α-cristobalite SiO2(101) with single silanols (one OH per surface Si) at 4.9 per nm², reaction CoCp(CO)2 → Co(C5H5)(CO)* + CO (neutral ligand's displacement), 1.63 nm² cell by r2SCAN+rVV10 -> Co–O distance for the bond formed in the reaction, in the product 2.01 Å